Crystal; Space group; Case; Theory; Remark; Result
Ru; No. 194; hop of a single Hf impurity into an adjacent Ru vacancy, d = 2.7 Å, Δ(x, y, z) = (1, 1, 0) in fractional coordinates; r²SCAN + a wind-force scattering model; "this method missed its lab check; its sign is often wrong in transition metals"; electromigration wind-force coefficient K, Z*_wind × ρ, with j parallel to the jump vector (negative = force in the direction of electron flow) 60 μΩ-cm
perovskite SrTiO3 with 4 Ba for Sr in 8 formula units; -; one quasi-random cell, (001) film clamped to the lattice of LaNiO3, space group P42mc, pseudocubic axes a ≤ b; DFT (LDA); "the same calculation in r2SCAN+rVV10 missed its lab check; functionals give different forms of the perovskite cell; for one orientation of the dopants; the cell is polar, so this may be a frozen ferroelectric's response; r2SCAN+rVV10 missed a lab check of how strain shifts anatase's soft mode; omits the quantum motion that keeps real SrTiO3 non-polar"; "frequency of the a-polarised soft phonon 227 cm⁻¹; frequency of the b-polarised soft phonon 227 cm⁻¹; ω_soft (E ∥ c) 174 cm⁻¹; fraction of the a-axis ionic permittivity due to the soft mode 0.59; relative weight of the soft mode in the phonon part of the permittivity (E ∥ b) 0.59; c-axis soft-mode contribution normalized to the c-axis ionic dielectric constant 0.39"
F-43m SiGe host with boron incorporated at 3.12% of the germanium lattice positions (7.3×10²⁰ cm⁻³); -; ordered alloy supercell, periodic charge-neutral doping, pristine r2SCAN lattice constants, SOC not included; TASK on r²SCAN geometries; not checked against measurements; "L-valley energy relative to the conduction band minimum in the undoped host 0.541 eV; shift of the L-point conduction band valley relative to EC after doping -0.013 eV"
regular O atom near the a-HfO2/a-InGaZnO4 interface; -; 2.7 Å into the amorphous InGaZnO4 from interface 1, total charge +1, reaction: O-H → H on another O, sought towards the channel's middle; DFT-r2SCAN; "one path at one site in one model; may include a change elsewhere in the stack; not checked against measurements"; "forward reaction barrier 0.79 eV; reverse energy barrier 0.34 eV; energy of the final state relative to the initial state 0.44 eV"
ZnO (wurtzite), Si content 2.08% of cation sites, compensating cation vacancies 2.08% of cation sites; -; 0 GPa, Zn46SiO48 quasirandom supercell, single configuration; DFT (LDA); not checked against measurements; kt² 7.4 %
SiO2 on Si(001) (model 2); -; mean line of the regular Si atoms inside the amorphous SiO2 in a stack; r²SCAN ΔSCF on HSE06 geometries; "one small model of the interface; includes this model's interface dipole"; Si 2p XPS peak position in binding energy (Si VBM at zero, calibrated to one measured peak) 103.48 eV
the reactant complex of the gas-phase reaction Hf(N(CH3)2)3Cp + cyclo[OSiH2OSiH2] → Hf(OSiH2OSiH2N(CH3)2)(N(CH3)2)2Cp; -; "singlet; second reactant: a molecular model of a siloxane ring of two Si; surface modeled: silica"; r²SCAN-D4//ωB97X-D3(BJ); not checked against measurements; enthalpy relative to the separated reactants at 298 K -67.8 kJ mol⁻¹
clean (110) facet of W; -; "reaction Mo(PhEt)2 → C16H19Mo* + H* (by C-H scission; Mo(PhEt)2 = bis(ethylbenzene)molybdenum) at a full inhibitor layer of trimethoxy(propyl)silane (bound by Si(nPr)(OMe)3 → SiC5H13O2* + CH2O* + ½ H2; 2.0 per nm²), less one molecule per cell,, in-plane cell area 1.48 nm², pressure of the gas 10 Pa"; transition-state theory on r²SCAN+rVV10; "not checked against measurements; from a constrained structure, not a true saddle; the reference layer relaxed to a lower form; with estimated vibrations"; "log kb (base 10, backward reaction, s⁻¹) at 250 °C 7.2; log10 of the reactive sticking coefficient at 250 °C 0.0"
RuAl; No. 221; Pd diffusion via vacancies, substituting for Ru, as a complex with a vacant Ru site; optB86b-vdW on r²SCAN geometries; the same calculation in r2SCAN missed its lab check; activation energy for diffusion with a frozen-in vacancy concentration 2.15 eV
4H-SiC(0001), with one OH on each top Si atom; -; reaction O-H* + SiMe3(NMe2) → O-SiMe3* + HNMe2 (first ligand exchange), periodic surface cell, 0.98 nm²; RPBE//r²SCAN+rVV10; "not checked against measurements; on the hexagonally stacked one of this polytype's two terraces"; "energy of adsorption before reaction, with negative values for bound states 0.41 eV; energy of the separated products relative to the separated reactants 0.31 eV; reaction energy ΔE, separated reactants → adsorbed products (before desorption) 0.51 eV; desorption energy of the volatile product -0.20 eV"
gaseous InS; -; name: indium monosulfide; ωB97M-V//ωB97X-D3(BJ); not checked against measurements; "vertical ionization energy 8.72 eV; adiabatic IE 8.30 eV; vertical electron affinity (VEA) 2.64 eV; adiabatic electron affinity 2.65 eV; vertical detachment energy (VDE) of the anion 2.66 eV"
Al; No. 225; freestanding 1.83-nm-thick (110)-oriented thin film, 13-atomic-layer-thick film; RPBE on rescaled r²SCAN geometries; not checked against measurements; "E − E_bulk per atom at 0 K 0.101 eV/atom; (E − E_bulk)/A at 0 K (A the nominal surface area) 0.90 J/m²"
Si3N4 on polar Al0.25Ga0.75N surfaces; -; "N atom (bonded to 3 Si at 1.68 to 1.71 Å; 3.6 Å into the amorphous Si3N4 from the interface at the N face (000-1) of Al0.25Ga0.75N) in a stack"; HSE06 ΔSCF; "atoms' shifts narrowly missed their lab check; one small model of the interface; includes this model's interface dipole"; N 1s BE shift (reference: mean peak position inside the Al0.25Ga0.75N) -0.17 eV
gas-phase dissociative ionization e⁻ + GaMe(OH)2 → Ga(OH)2 + CH3⁺ + 2 e⁻; -; -; ωB97M-V//ωB97X-D3(BJ); not checked against measurements; thermochemical threshold Eth(0 K) 12.98 eV
B3-type Al0.75Sc0.25N with Y at 16.7% cation-site occupancy; -; 0 GPa, Al28Sc12Y8N48 quasirandom supercell, single configuration; DFT-r2SCAN; not checked against measurements; a-axis lattice constant 4.639 Å
single Au adatom at a close-packed step of Mo(110); -; -; r²SCAN+rVV10; "this method missed its lab check on barriers; the slab's magnetism may be an artefact"; "upper-terrace diffusion barrier (hopping) 0.222 eV; Ed for hopping along the lower side of the step edge 0.275 eV; interlayer hopping barrier Ea, upper step edge → lower terrace 0.302 eV; EES (hopping), descent saddle relative to terrace saddle 0.121 eV"
amorphous InGaZnO_x (In/Ga/Zn molar ratio 4/1/1); -; "Zn atom (bonded to 4 O; 3.46 Å from the defect) at an O vacancy (charge 0; the missing O was bonded to 1 In, 1 Ga and 2 Zn; nearest metals Ga at 1.6 Å, In at 1.7 Å, Zn at 2.4 Å, Zn at 2.5 Å and Zn at 3.5 Å)"; LAK on r²SCAN geometries; "such values missed their lab check; a learned potential made the glass"; C_Q(⁶⁷Zn) -29.0 MHz
perovskite phase of SrTiO3; -; (111) film clamped to the lattice of SrRuO3, space group Cc, pseudocubic axes a ≤ b ≤ c; PBEsol on r²SCAN+rVV10 geometries; this method missed its lab check; "ion-clamped dielectric constant in the a direction 6.24; bb component of the electronic dielectric tensor 6.23; ε^∞_cc 6.23"
Sn(NEtMe)4 adsorbed on bare Cu(111); -; molecular adsorption, coverage 0.67 nm⁻²; rev-vdW-DF2; "the same calculation in r2SCAN+rVV10 missed its lab check; partly dissociated, with a bond stretched by over 18%; at best metastable, as a reacted form is lower in r2SCAN+rVV10"; adsorption energy (negative if bound) -1.75 eV
Hf-site co-substituted SrHfO3 perovskite (1 Al + 1 Nb, 8-f.u. cell); -; lowest arrangement found, stress-free, space group P-1, pseudocubic axes a ≤ b ≤ c, single domain at 0 K and fixed strain; DFT-PBEsol; the same calculation in r2SCAN+rVV10 missed its lab check; "minimum principal static relative permittivity 31.0; intermediate principal component of the diagonalized static dielectric tensor 32.2; static dielectric constant εs (largest principal component) 61.6"
In2O3:Cl (Ia-3, [Cl] = 9.5×10²⁰ cm⁻³, 2.08% of O sites); -; neutral dopants in a periodic supercell, undoped r2SCAN lattice parameters, without SOC; LAK on r²SCAN geometries; not checked against measurements; "Fermi level position above the conduction band edge of the undoped host in the rigid-band approximation (RBA) at the same electron count 1.172 eV; DOS(EF) of the pristine host under equivalent rigid-band electron doping 1.6e+21 per eV per cm³"
amorphous In-Zn-O with In:Zn = 2:1; -; "O atom (bonded to 4 In; 2.68 Å from the defect) at an O vacancy holding two H (charge 0; as two H on metals; the missing O was bonded to 4 In; nearest metals In at 2.1 Å, In at 2.2 Å, In at 2.7 Å, In at 3.0 Å and In at 3.5 Å)"; DFT-r2SCAN; "such values missed their lab check; a learned potential made the glass; the structure isn't a minimum in HSE06"; "C_Q (e²qQ/h) of ¹⁷O -2.30 MHz; ηQ 0.16"
reaction CH2CHC(a) → CHCHC(a) + H(a) on PtSi(011), Si termination, b < a < c axis convention; -; -; rev-vdW-DF2; this method missed its lab check; transition-state energy relative to the adsorbed reactant 1.49 eV
wurtzite Al0.86Sc0.14N(0001) thin-film capacitor with its top and bottom Cu(111) electrodes shorted together; -; 8 cation layers, ordered zigzag chains of the minority cation, mismatch taken up by straining the fcc Cu, abrupt interfaces, no domain walls; RPBE on r²SCAN+rVV10 geometries; "the same calculation in r2SCAN+rVV10 missed its lab check; includes any change in the interface's bonding"; switching-induced shift of the electron injection barrier (P away from minus toward the electrode) 0.09 eV